Q: What does MEAM (force field) give for Al4NiTi (Amm2, no. 38) (remark: without LO-TO splitting)?
A: The ω_max(Γ) is 406 1/cm.

Q: What does rVV10 give for Cl4MnZn (C2/m, no. 12) (remark: without LO-TO splitting)?
A: The ω_max(Γ) is 246 1/cm.

Task: estimate the r2SCAN result for AlCu2Ni (F-43m, no. 216) (remark: without LO-TO splitting).
Answer: ω_max(Γ) 318 1/cm

Q: What does PET-OMAD-S (machine-learned potential) give for Ga2AlP2As (P3m1) (remark: without LO-TO splitting)?
A: The ω_max(Γ) is 424 1/cm.

Task: estimate the AM05 result for As4GaIn4P (I-4m2, no. 119) (remark: without LO-TO splitting).
Answer: ω_max(Γ) 309 1/cm

Task: estimate the MACE-MPA-0 (machine-learned potential) result for C2NbTa (P-6m2, no. 187) (remark: without LO-TO splitting).
Answer: ω_max(Γ) 683 1/cm

Task: estimate the PET-MAD-S 1.6+D3(BJ) (machine-learned potential) result for CsF6RbSn (P3m1, no. 156) (remark: without LO-TO splitting).
Answer: ω_max(Γ) 554 1/cm

Q: What does PET-OMat-S (machine-learned potential) give for C5W6 (C2/m, no. 12) (remark: without LO-TO splitting)?
A: The ω_max(Γ) is 710 1/cm.

Q: What does PET-OMat-S (machine-learned potential) give for FeMnNiPd (Ama2, no. 40) (remark: without LO-TO splitting)?
A: The ω_max(Γ) is 264 1/cm.

Q: What does PET-MAD-S 1.6 (machine-learned potential) give for Sb2Sn2Te5 (Cm, no. 8) (remark: without LO-TO splitting)?
A: The ω_max(Γ) is 133 1/cm.

Q: What does PBE give for CdO2Pd (Pmna, no. 53) (remark: without LO-TO splitting)?
A: The ω_max(Γ) is 555 1/cm.

Q: What does PBE+D3(BJ) give for BiSbSeTe2 (R3m, no. 160) (remark: without LO-TO splitting)?
A: The ω_max(Γ) is 172 1/cm.

Q: What does PET-OMat-S (machine-learned potential) give for As3BiNi4 (Imm2, no. 44) (remark: doubtful: it relaxed to a cell whose proportions differ from the given one's by over 8%; without LO-TO splitting)?
A: The ω_max(Γ) is 256 1/cm.

Q: What does MACE-MPA-0 (machine-learned potential) give for CNbOV (R3m, no. 160) (remark: doubtful: it relaxed to a cell whose proportions differ from the given one's by over 8%; without LO-TO splitting)?
A: The ω_max(Γ) is 448 1/cm.

Q: What does PET-OMat-S (machine-learned potential) give for BiLiPd2 (P4/mmm, no. 123) (remark: without LO-TO splitting)?
A: The ω_max(Γ) is 364 1/cm.

Q: What does MACE-MPA-0 (machine-learned potential) give for LiNa2O4Sb (P-6m2, no. 187) (remark: without LO-TO splitting)?
A: The ω_max(Γ) is 790 1/cm.

Task: estimate the PET-MAD-S 1.6+D3(BJ) (machine-learned potential) result for In2Al2BAs5 (Cm) (remark: without LO-TO splitting).
Answer: ω_max(Γ) 583 1/cm

Task: estimate the MACE-MPA-0 (machine-learned potential) result for Cu2NiSn (Pmn2_1, no. 31) (remark: without LO-TO splitting).
Answer: ω_max(Γ) 206 1/cm

Task: estimate the PBE result for GeSiW (Cmcm, no. 63) (remark: without LO-TO splitting).
Answer: ω_max(Γ) 371 1/cm

Task: estimate the PET-OMAD-S (machine-learned potential) result for CGe3Si3Sn (Cm, no. 8) (remark: without LO-TO splitting).
Answer: ω_max(Γ) 696 1/cm

Task: estimate the PBE+D3(BJ) result for GaInS2 (R3m, no. 160) (remark: without LO-TO splitting).
Answer: ω_max(Γ) 323 1/cm

Task: estimate the PBEsol result for BiGaNi2 (Pmc2_1, no. 26) (remark: without LO-TO splitting).
Answer: ω_max(Γ) 237 1/cm

Q: What does PBEsol give for zinc silicon nitride (ZnSiN2) (R3m, no. 160) (remark: without LO-TO splitting)?
A: The ω_max(Γ) is 1005 1/cm.

Q: What does SevenNet-l3i5 (machine-learned potential) give for GeNiRuSi (Pmn2_1, no. 31) (remark: without LO-TO splitting)?
A: The ω_max(Γ) is 421 1/cm.